We ran r2SCAN meta-GGA on the Ag6In (11-20) surface (R-3, No. 148) and found that its surface energy is 0.86 J/m2.

We ran HSE06 hybrid DFT on Hf2TiO6 (P42/mnm) and found that its calculated least direct gap is 4.38 eV.

We ran r2SCAN meta-GGA on the RhIrIn2 (210) surface (Fm-3m, No. 225) and found that its work function is 4.44 eV.

We ran r²SCAN+D4 on WSeS (P-3m1) and found that its volume is 19.5 Å³/atom.